{"compound": "In2HgTeSe3", "space_group": "Cm, no. 8", "method": "AM05", "CBM effective mass [m₀]": 0.08}
{"compound": "TaTiCN", "space_group": "R-3m, no. 166", "method": "r2SCAN+SOC", "ΔH_f [eV per atom]": -1.2}
{"compound": "ZnCdMg2Te4", "space_group": "P-4m2, no. 115", "system": "at 6 GPa", "method": "DFT-r2SCAN", "computed smallest direct gap [eV]": 2.389}
{"compound": "Al2PSb", "space_group": "C2/m, no. 12", "method": "LDA (VWN)", "near-Fermi-level density of states (DOS, window half-width ≈ 0.2 eV) [states/eV per atom]": 0.369, "average Fermi velocity [10⁵ m/s]": 8.645}
{"compound": "2H-CuYO2", "space_group": "P6_3/mmc, no. 194", "system": "+1% biaxial strain in the (0001) plane", "method": "DFT-PBEsol", "static dielectric constant κ": 11}
{"compound": "NbTaTi2C4", "space_group": "Pmm2, no. 25", "method": "DFT (LDA)", "V/N [Å^3/atom]": 10}
{"compound": "TaTi2LuO8", "space_group": "I-4m2, no. 119", "method": "DFT-r2SCAN", "remark": "without LO-TO splitting", "highest-frequency Γ mode without LO–TO splitting [cm-1]": 915}
{"compound": "Ag4Pd2Ba", "space_group": "I4/mmm, no. 139", "method": "DFT-HSE06", "bulk elastic modulus [GPa]": 73}
{"compound": "Ca3WO6", "space_group": "C2/m", "method": "DFT-PBEsol", "ΔH_f [eV per atom]": -2.9, "lab value": "Ca3WO6 (P21/c): formation enthalpy -2930.5 kJ/mol (298 K)"}
{"compound": "TiZrLa2Ge2", "space_group": "Immm, no. 71", "method": "DFT-PBEsol", "remark": "without LO-TO splitting", "highest-frequency Γ mode without LO–TO splitting [cm-1]": 243}
{"compound": "Mo2S2SeTe", "space_group": "P3m1, no. 156", "method": "rVV10", "remark": "without LO-TO splitting", "highest-frequency Γ mode without LO–TO splitting [cm-1]": 361}
{"compound": "Rh4TiMg3", "space_group": "R-3m, no. 166", "method": "DFT-PBEsol", "elastic constant C33 [GPa]": 263.7, "elastic constant C44 [GPa]": 68.17, "isotropic Poisson ratio (VRH)": 0.293, "v_L (polycrystal) [km/s]": 5.663, "polycrystalline transverse sound velocity [km/s]": 3.064, "Debye temperature Θ_D from the average sound velocity [K]": 417.9}
{"compound": "Al4Pd5Sc", "space_group": "P4/mmm, no. 123", "method": "DFT-r2SCAN", "near-Fermi-level density of states (DOS, window half-width ≈ 0.2 eV) [states/eV per atom]": 0.396}
{"compound": "InKCs2I4", "space_group": "P2/m, no. 10", "method": "DFT-PBEsol", "ΔH_f [eV per atom]": -1.4}
{"compound": "ZrSnSe2Te2", "space_group": "P3m1", "method": "rSCAN", "computed energy band gap [eV]": 0.0}
{"compound": "GaNaSi", "space_group": "P6_3/mmc, no. 194", "method": "DFT-PBEsol", "elastic constant C33 [GPa]": 34.16, "elastic constant C44 [GPa]": 11.81, "isotropic Poisson ratio (VRH)": 0.216, "v_L (polycrystal) [km/s]": 4.961, "polycrystalline transverse sound velocity [km/s]": 2.986, "Debye temperature Θ_D from the average sound velocity [K]": 349.3}
{"compound": "YGe2", "space_group": "Fddd, no. 70", "method": "DFT-PBEsol", "near-Fermi-level density of states (DOS, window half-width ≈ 0.4 eV) [states/eV per atom]": 0.354, "maximum zone-centre vibrational frequency of the computational cell [cm-1]": 235.2}
{"compound": "In2Hf2N", "space_group": "R-3m, no. 166", "system": "at 8 GPa", "method": "HSE12", "V/N [Å^3/atom]": 18}
{"compound": "CeRbS2", "space_group": "R-3m, no. 166", "system": "+2.4% uniaxial strain along [1-100], other dimensions held", "method": "PBEsol+SOC", "net magnetization [μB per atom]": 0.2}
{"compound": "Sc3As2Bi", "space_group": "P-3m1, no. 164", "method": "MACE-MPA-0 (machine-learned potential)", "Hill shear modulus [GPa]": 42.01, "Young's modulus (Voigt–Reuss–Hill average) [GPa]": 106.4, "elastic constant C11 [GPa]": 127.1, "elastic constant C12 [GPa]": 41.21, "elastic constant C13 [GPa]": 57.60, "elastic constant C33 [GPa]": 115.8}
{"compound": "Ni2CuMo", "space_group": "I4/mmm, no. 139", "method": "DFT-PBEsol", "frequency of the lowest Γ-point optical mode (negative values denote imaginary frequencies) [cm-1]": 186.7, "phonon-limited in-plane resistivity ρ_ab at 300 K [μΩ-cm]": 39.19, "e-ph resistivity at 300 K (I ∥ c) [μΩ-cm]": 53.02, "total EPC strength λ": 0.495, "electronic mean free path at T = 300 K [nm]": 2.609}
{"compound": "KLaPo2", "space_group": "P63/mmc", "method": "DFT-r2SCAN", "bulk elastic modulus [GPa]": 24}
{"compound": "MoCs2F5", "space_group": "P4/mmm, no. 123", "method": "r2SCAN+SOC", "remark": "not the ground state", "largest local spin magnetic moment μ_spin [μB]": 2.553, "maximum absolute local orbital moment [μB]": 0.058}
{"compound": "Zn2IrSr", "space_group": "R3m, no. 160", "system": "-4.5% biaxial strain in the (0001) plane, other dimensions held", "method": "DFT-HSE06", "frequency of the lowest Γ-point optical mode (negative values denote imaginary frequencies) [cm-1]": 53.72}